Simulation summary

* Cr5MnRh6 (Cmmm): DFT (r2SCAN) density of states at the Fermi level 0.97 per eV per atom
* Co5 Fe2 Ir1 (I4/mmm): DFT (r2SCAN) density of states at the Fermi level 0.64 per eV per atom
* As2 Hf6 Rh1 (P6̄2m): DFT (r2SCAN) density of states at the Fermi level 0.52 per eV per atom
* Ga1 La2 Pt6 Si1 (Pmmn): DFT (r2SCAN) density of states at the Fermi level 0.46 per eV per atom
* Fe1 P1 W1 (Pnma): DFT (r2SCAN) density of states at the Fermi level 0.43 per eV per atom
* Ba2 Ir3 Sn5 (Ibam): DFT (r2SCAN) density of states at the Fermi level 0.46 per eV per atom
* Ba2 Ga1 Ge4 Zn3 (P4̄m2): DFT (r2SCAN) density of states at the Fermi level 0.18 per eV per atom
* Fe9 Hf2 Zr1 (R3̄m): DFT (r2SCAN) density of states at the Fermi level 0.39 per eV per atom
* Mg2 Pt5 Rh1 (Pbam): DFT (r2SCAN) density of states at the Fermi level 0.88 per eV per atom
* In1 La1 Mg2 (P4/mmm): DFT (r2SCAN) density of states at the Fermi level 0.60 per eV per atom
* Bi2 Mn1 Ti4 (I4/mcm): DFT (r2SCAN) density of states at the Fermi level 0.38 per eV per atom
* Zn8 Zr1 (I4/mmm): DFT (r2SCAN) density of states at the Fermi level 0.35 per eV per atom
* In5 Ir2 La1 (Immm): DFT (r2SCAN) density of states at the Fermi level 0.45 per eV per atom
* MgRhIn4 (Pmma): DFT (r2SCAN) density of states at the Fermi level 0.30 per eV per atom
* Pd12 Pt1 Zn3 (P4/mmm): DFT (r2SCAN) density of states at the Fermi level 1.24 per eV per atom
* Ag1 Cu1 Ga1 Zn1 (F4̄3m): DFT (r2SCAN) density of states at the Fermi level 0.19 per eV per atom
* Ba1 Ga6 Zn1 (P4/mmm): DFT (r2SCAN) density of states at the Fermi level 0.25 per eV per atom
* Ag1 Ba12 Rh5 (C2/m): r2SCAN+rVV10 density of states at the Fermi level 0.72 per eV per atom
* As1 Ba1 Ir2 P1 (I4mm): DFT (r2SCAN) density of states at the Fermi level 0.52 per eV per atom
* Cs4 H6 Pt1 (Im3̄m): r2SCAN+rVV10 density of states at the Fermi level 0.40 per eV per atom
* Au1 N1 Nb2 (Cmcm): DFT (r2SCAN) density of states at the Fermi level 0.49 per eV per atom
* C1 P2 Pu2 Ru2 (C2/m): DFT (r2SCAN) density of states at the Fermi level 0.61 per eV per atom
* La1 Pt2 Zn9 (I4₁/amd): DFT (r2SCAN) density of states at the Fermi level 0.46 per eV per atom
* Al2 Zr3 (P4/mbm): DFT (r2SCAN) density of states at the Fermi level 0.97 per eV per atom